Simulation summary

Zn2Cr5(PO4)6 in P-1 by HSE06 → calculated E_g (direct) 2.26 eV
intermetallic Sc3Co8Cu in R3m by r²SCAN with spin–orbit coupling → MAE/V 0.73 MJ/m³, magnetocrystalline anisotropy energy 0.090 meV per magnetic atom, μ₀H_K 2.4 T, κ (magnetic hardness) 1.23, theoretical (BH)_max 121 kJ/m³, spin-only magnetisation 0.78 T
Sn(SCN)F in Pnma by r²SCAN+rVV10 → C11 29.4 GPa, C12 14.6 GPa, C13 16.6 GPa, C22 48.3 GPa, C23 8.4 GPa, C33 18.2 GPa
magnesium manganese tungsten oxide Mg2MnWO6 in R3 by r²SCAN+U → hull distance 17 meV atom⁻¹, volumetric mass density 5.86 g/cc
intermetallic Ba3Ca4Au4 in Immm by r2SCAN → reflectivity (450 nm) 58 %, reflectivity (550 nm) 64 %, reflectivity (633 nm) 68 %, reflectivity (650 nm) 68 %
TiFe4Pt in F-43m by r2SCAN → average atomic basin volume of titanium from Bader analysis 10.0 Å³, average atomic basin volume of iron from Bader analysis 11.9 Å³, average atomic basin volume of platinum from Bader analysis 20.6 Å³
actinium mercury oxide Ac2Hg3O6 in C2/m by r2SCAN → enthalpy of formation -1.9 eV per atom
sodium calcium chloride Na2Ca3Cl8 in C2/m by r²SCAN+rVV10 → shortest Na–Cl bond length 2.66 Å, shortest Ca–Cl bond length 2.68 Å
B4 O7 Rb2 in P-1 by r2SCAN → m_e* at 11° from [110] 0.57 m_0, electron mass in a direction 26° away from the perpendicular to the b–c plane 0.59 m_0, m_e* (7° from c*) 0.65 m_0
Mg2Au5Ga in I4/mmm by r2SCAN → reflectivity (450 nm) 69 %, reflectivity (550 nm) 75 %, reflectivity (633 nm) 83 %, reflectivity (650 nm) 83 %
nickel gallium antimonide Ni7GaSb2 in I4/mmm by r2SCAN → lightness (L*) 83, a* coordinate in CIELAB color space 0.00, CIELAB b* (+ yellow, − blue) 11, metric chroma C*_ab 11
Ta2WMo3 in Cmmm by r2SCAN → interband part of Im ε(ω) at a photon energy of 3 eV 21, interband part of Im ε(ω) at a photon energy of 5 eV 19